Computed values

Compound  Space group  Case  Method  Remark  Mean electron effective mass [m_e]
C6H6N4O2  P-1  at 2 GPa  rVV10  -  2.52
Bi2CuAgO2S2  #115  -  v2-sregTM  -  0.27
Zr2PbBaO6  #38  -  DFT (PBEsol)  doubtful  0.67
Ba2ZrPbO6  P4/mmm  -  DFT-LDA  -  0.21
Pb4Cd2O4BrCl3  P1  -0.75% biaxial strain in the (010) plane  DFT-LDA  -  0.44
Nb2BaAg2O7  #139  -  DFT-LDA  -  0.49
Ag2ScNaCl6  #146  at 6 gigapascals  optPBE-vdW  doubtful  2.32
Ti2Ba3O7  #44  -  DFT-LDA  -  0.86
ordered Ge0.75Si0.25C  #187  -  DFT-LDA  -  0.34
Ca3GeO5  #215  -1.5% (001) biaxial strain  vdW-DF2  -  0.43
BiMg2KNaSb  #39  -  r2SCAN meta-GGA  -  0.13
Bi2O2S  Pnnm  -  DFT (PBEsol)  -  0.18